DFT results

Al-doped Zn2SnO4 (P4122), 12.5% Al_Zn, 3.1×10²¹ cm⁻³, periodic neutral impurity centers, 6 O in the first coordination shell, pristine r2SCAN lattice vectors, non-SOC calculation | TASK on r2SCAN geometries (remark: not checked against measurements) | n/ND 1
P-site-doped BP (F-43m) with 6.7×10²⁰ Te atoms per cm³ (1.56% of that sublattice), periodically repeated neutral dopants, lattice constants fixed at the undoped r2SCAN values, no SOC | HSE06 on r2SCAN geometries (remark: not checked against measurements) | n/ND 1 | theoretical forbidden energy gap of the dopant-free host 1.963 eV